Calculated properties

Formula  System  Functional  Remark  Result
O diffusion along the Σ19 (116)[1-10] symmetric tilt grain boundary in bcc Mo  -  PBEsol  the same calculation in r2SCAN missed its lab check  activation energy for diffusion along [11̄0] (including any defect formation energy) 0.69 eV; activation energy for diffusion along [331̄] (including any defect formation energy) 2.55 eV
Si diffusion along the Σ13 (510)[001] symmetric tilt grain boundary in fcc Al  -  RPBE  the same calculation in r2SCAN missed its lab check  activation energy for diffusion along [15̄0] (including any defect formation energy) 1.25 eV
migration of Al atoms along the symmetric Σ7 [1̄11] tilt grain boundary on the (321) plane in fcc Ir  -  r2SCAN  this method missed its lab check  activation energy for diffusion along [1̄11] (including any defect formation energy) 2.61 eV; activation energy for diffusion along [14̄5] (including any defect formation energy) 2.71 eV; activation energy in the easiest direction minus the bulk value -1.49 eV; activation energy in the easiest direction minus the bulk value, plus the segregation energy -1.57 eV
Sb diffusion along the (112̄2)[11̄00] symmetric tilt grain boundary in hcp Ru  -  RPBE  the same calculation in r2SCAN missed its lab check  activation energy for diffusion along [11̄00] (including any defect formation energy) 3.63 eV; activation energy for diffusion along [112̄3̄] (including any defect formation energy) 3.29 eV; activation energy in the easiest direction minus the bulk value -1.11 eV; activation energy in the easiest direction minus the bulk value, plus the segregation energy -1.61 eV
B diffusion along the bcc-W Σ13 (510)[001] symmetrical tilt grain boundary  -  PBEsol  the same calculation in r2SCAN missed its lab check  activation energy for diffusion along [001] (including any defect formation energy) 3.11 eV; activation energy for diffusion along [15̄0] (including any defect formation energy) 4.37 eV; activation energy in the easiest direction minus the bulk value 1.51 eV; activation energy in the easiest direction minus the bulk value, plus the segregation energy -3.17 eV
diffusion of La through the fcc Rh lattice  -  RPBE  the same calculation in r2SCAN missed its lab check  diffusion activation energy Q, including any defect formation 2.53 eV
In diffusion along the coincidence-site-lattice interface between Rh(111) and O-terminated α-quartz SiO₂(0001)  periodic interface cell with 13:4 surface cells, 13.9° between the lattices, SiO₂ strain -1.5% × -1.5%  r2SCAN  this method missed its lab check; an idealized interface; metastable, as the host can rebuild around the defect; may depend on the cell's width  activation energy for diffusion along [1̄01] (including any defect formation energy) 2.34 eV; activation energy for diffusion along [12̄1] (including any defect formation energy) 2.34 eV; activation energy in the easiest direction minus the bulk value -1.09 eV; activation energy in the easiest direction minus the bulk value, plus the segregation energy -2.23 eV
diffusion of C along the Σ11 (332)[11̄0] symmetric tilt GB in fcc Cu  -  r2SCAN  this method missed its lab check  activation energy for diffusion along [11̄0] (including any defect formation energy) 0.74 eV; activation energy for diffusion along [113̄] (including any defect formation energy) 1.72 eV; activation energy in the easiest direction minus the bulk value -0.42 eV; activation energy in the easiest direction minus the bulk value, plus the segregation energy -1.34 eV
Nb migration along the Ti-terminated Ir(111)/TiN(111) coincidence interface  periodic interface cell with 16:13 surface cells, 13.9° between the lattices, TiN strain 0.8% × 0.8%  PBEsol  the same calculation in r2SCAN missed its lab check; an idealized interface; metastable, as the host can rebuild around the defect  activation energy for diffusion along [1̄01] (including any defect formation energy) 4.19 eV; activation energy for diffusion along [12̄1] (including any defect formation energy) 4.19 eV; activation energy in the easiest direction minus the bulk value -0.53 eV; activation energy in the easiest direction minus the bulk value, plus the segregation energy -0.39 eV
S migration along the N-terminated Cu(111)/TiN(111) coincidence interface  periodic interface cell with 4:3 surface cells, 30° between the lattices, TiN strain -2.4% × -2.4%  PBEsol  the same calculation in r2SCAN missed its lab check; an idealized interface  activation energy for diffusion along [1̄01] (including any defect formation energy) 0.95 eV; activation energy for diffusion along [12̄1] (including any defect formation energy) 0.95 eV; activation energy in the easiest direction minus the bulk value -0.66 eV; activation energy in the easiest direction minus the bulk value, plus the segregation energy -0.68 eV
interface diffusion of C along the Ir(111)‖3C-SiC(111) coincidence interface (Si-terminated 3C-SiC)  periodic interface cell with 4:3 surface cells, 30° between the lattices, SiC strain 1.9% × 1.9%  r2SCAN  this method missed its lab check; an idealized interface  activation energy for diffusion along [1̄01] (including any defect formation energy) 1.32 eV; activation energy for diffusion along [12̄1] (including any defect formation energy) 1.32 eV; activation energy in the easiest direction minus the bulk value -0.23 eV; activation energy in the easiest direction minus the bulk value, plus the segregation energy -1.13 eV
Co diffusion along the Σ5 (310)[001] symmetric tilt grain boundary in bcc Nb  -  RPBE  the same calculation in r2SCAN missed its lab check; metastable, as the host can rebuild around the defect  activation energy for diffusion along [001] (including any defect formation energy) 0.09 eV; activation energy for diffusion along [13̄0] (including any defect formation energy) 0.09 eV; activation energy in the easiest direction minus the bulk value -1.98 eV; activation energy in the easiest direction minus the bulk value, plus the segregation energy -2.21 eV
O diffusion along the coincidence interface of Ir(111) with Al-terminated α-Al2O3(0001)  matched at 3:1 surface cells, rotated by 30°, Al2O3 strained by -1.1% and -1.1%  RPBE  the same calculation in r2SCAN missed its lab check; an idealized interface; the cell's two interfaces act on each other across the thin layer  activation energy for diffusion along [1̄01] (including any defect formation energy) 0.92 eV; activation energy for diffusion along [12̄1] (including any defect formation energy) 0.92 eV; activation energy in the easiest direction minus the bulk value -1.71 eV; activation energy in the easiest direction minus the bulk value, plus the segregation energy -3.40 eV
cobalt diffusion along the CSL heterointerface of Cu(111) and β-phase Si₃N₄(0001)  periodic interface cell with 9:1 surface cells, 0° between the lattices, Si₃N₄ strain -0.3% × -0.3%  r2SCAN  this method missed its lab check; an idealized interface  activation energy for diffusion along [1̄01] (including any defect formation energy) 1.96 eV; activation energy for diffusion along [12̄1] (including any defect formation energy) 1.96 eV; activation energy in the easiest direction minus the bulk value -0.02 eV; activation energy in the easiest direction minus the bulk value, plus the segregation energy -0.28 eV
diffusion of C through the fcc Au lattice  -  PBEsol  the same calculation in r2SCAN missed its lab check  diffusion activation energy Q, including any defect formation 0.52 eV
Ge diffusion along the coincidence interface of Ru(0001) with Ti-terminated TiN(111)  matched at 16:13 surface cells, rotated by 13.9°, TiN strained by 0.3% and 0.3%  RPBE  the same calculation in r2SCAN missed its lab check; an idealized interface  activation energy for diffusion along [21̄1̄0] (including any defect formation energy) 3.34 eV; activation energy for diffusion along [011̄0] (including any defect formation energy) 3.34 eV; activation energy in the easiest direction minus the bulk value -0.82 eV; activation energy in the easiest direction minus the bulk value, plus the segregation energy -1.46 eV
Ni migration along the Ti-terminated Rh(111)/TiN(111) coincidence interface  periodic interface cell with 16:13 surface cells, 13.9° between the lattices, TiN strain -0.4% × -0.4%  PBEsol  the same calculation in r2SCAN missed its lab check; an idealized interface; metastable, as the host can rebuild around the defect  activation energy for diffusion along [1̄01] (including any defect formation energy) 3.61 eV; activation energy for diffusion along [12̄1] (including any defect formation energy) 3.61 eV; activation energy in the easiest direction minus the bulk value -0.16 eV; activation energy in the easiest direction minus the bulk value, plus the segregation energy -0.38 eV
Ag diffusion along the coincidence interface of Cu(111) with O-terminated α-quartz SiO2(0001)  matched at 4:1 surface cells, rotated by 0°, SiO2 strained by 2.8% and 2.8%  PBEsol  the same calculation in r2SCAN missed its lab check; an idealized interface  activation energy for diffusion along [1̄01] (including any defect formation energy) 1.49 eV; activation energy for diffusion along [12̄1] (including any defect formation energy) 1.49 eV; activation energy in the easiest direction minus the bulk value -0.43 eV; activation energy in the easiest direction minus the bulk value, plus the segregation energy -0.85 eV
As diffusion along the coincidence interface between Rh (111) and the Al-terminated (0001) face of α-Al₂O₃  periodic interface cell with 3:1 surface cells, 30° between the lattices, Al₂O₃ strain -2.2% × -2.2%  PBEsol  the same calculation in r2SCAN missed its lab check; an idealized interface; the cell's two interfaces act on each other across the thin layer  activation energy for diffusion along [1̄01] (including any defect formation energy) 1.74 eV; activation energy for diffusion along [12̄1] (including any defect formation energy) 1.74 eV; activation energy in the easiest direction minus the bulk value -1.39 eV; activation energy in the easiest direction minus the bulk value, plus the segregation energy -1.97 eV